{"compound": "Rh", "space_group": "Fm-3m", "system": "randomly distributed F_Rh substitutional defects, c = 12.0/100 per lattice site", "method": "DFT-PBEsol", "remark": "the lattice partly rebuilt itself on relaxing", "closest F···F contact [Å]": 2.24, "closest F···Rh contact [Å]": 1.94, "closest Rh···Rh contact [Å]": 2.36}
{"compound": "Ru", "space_group": "P63/mmc", "system": "randomly placed F atoms on Ru sites, 3.1 per 100 lattice sites", "method": "DFT-PBEsol", "remark": "many defects may have changed form on relaxing", "closest F···F contact [Å]": 2.23, "closest F···Ru contact [Å]": 2.05, "closest Ru···Ru contact [Å]": 2.50}